DFT results

## Ag2 Be1 Ge1 Se4 (No. 42)
HSE06 results
computed band gap Eg: 0.9 eV

## Co1 Cu1 Mg2 N2 (No. 47)
vdW-DF2 results
computed band gap Eg: 0.0 eV

## In1 Mn4 Zr1 (No. 216), spins parallel
LDA results
computed band gap Eg: 0.0 eV

## double perovskite LiLa2TaO6
revPBE0 results
remark: doubtful: the step to a band edge, which was taken from another method's bands, may not hold here
computed band gap Eg: 6.5 eV

## ordered In0.25Ga0.75P0.5Sb0.5 (No. 35), -3% uniaxial strain along [100]
HSE06 results
computed band gap Eg: 0.4 eV

## Ac1 La1 Se1 Te3 Tl2 (No. 12), -0.5% biaxial strain in the (001) plane
PBE0 results
computed band gap Eg: 2.4 eV

## Mg2 Se4 Si1 (No. 164)
PBEsol results
computed band gap Eg: 1.2 eV

## Ti2Sb2TeSe (Imm2), at 1.5 GPa
TASK results
computed band gap Eg: 0.0 eV

## KAgHgS2 (C2/m), +1.5% biaxial strain in the (010) plane
evGW@r2SCAN results
computed band gap Eg: 1.1 eV

## ordered HfTe0.5Se0.5 (No. 187)
PBEsol results
computed band gap Eg: 0.0 eV

## ordered Hf0.5Zr0.5O2 (No. 115), +2.4% biaxial strain in the (001) plane
rev-vdW-DF2 results
computed band gap Eg: 3.8 eV

## GaAlPAs (Cm)
HSE06@PBE results
computed band gap Eg: 2.1 eV

## ordered Ba0.25Ca0.75O (No. 65)
DD-RSH-CAM results
computed band gap Eg: 5.8 eV

## Gd1 H1 S1 (No. 187)
DD-r2SCANH results
computed band gap Eg: 2.2 eV

## In5GaP3Sb3 (P3m1), on the lattice of In5GaAs3Sb3
HSE12 results
computed band gap Eg: 0.0 eV

## B4 Nb3 Ti1 (No. 25)
LDA results
computed band gap Eg: 0.0 eV

## Cs1 F6 Hg1 Sc1 (No. 149)
r2SCANh results
computed band gap Eg: 5.0 eV

## Sb3Ga3P2As4 (P3m1)
HSE06 results
computed band gap Eg: 0.0 eV

## RbCrSe2 (R-3m), on the lattice of CsCrSe2
PBEsol results
computed band gap Eg: 0.8 eV

## Au2 Cu3 Y3 (No. 189)
PBEsol results
computed band gap Eg: 0.0 eV

## La2 Ni1 Pd1 Pt8 (No. 191), +2% biaxial strain in the (10-10) plane, other dimensions held
HSE06 results
computed band gap Eg: 0.0 eV

## MgO (Fm-3m)
GW (G0W0 from HSE06) results
computed band gap Eg: 8.2 eV
experimental value: band gap 8.0 eV (rock-salt, approximate value)

## N6 Ta5 V3 (No. 12)
HSE12+SOC results
computed band gap Eg: 0.0 eV

## As1 Ba1 Cu1 (No. 109)
r2SCAN+SOC results
computed band gap Eg: 0.3 eV